Calculated properties

When a 3C-C layer (10 µm, 1e16 cm⁻³ doping) is calculated with PBE bands corrected to HSE06 with PBE electron-phonon scattering, in an energy-diffusion equation, the field at which electrons ionise 10⁴ times per cm is 5.22 MV/cm. When 30 µm of 4H-GaN, doped to 2e15 cm⁻³ is calculated with PBE bands corrected to HSE06 with PBE electron-phonon scattering, in an energy-diffusion equation, the field at which electrons ionise 10⁴ times per cm is 3.99 MV/cm.